{"formula": "YZnPO", "sg": "P4/nmm", "xc": "GW (G0W0 from HSE06)", "calculated minimum direct energy gap [eV]": 2.211}
{"formula": "BaZnOTe", "sg": "Cmcm", "xc": "r2SCAN", "density ρ [g cm⁻³]": 6.072, "mean NN distance [Å]": 2.388, "lattice constant a [Å]": 4.258, "b lattice parameter [Å]": 14.13, "lattice constant c [Å]": 6.295, "mean distance d_avg of the 2 nearest atoms from the Te site [Å]": 2.608}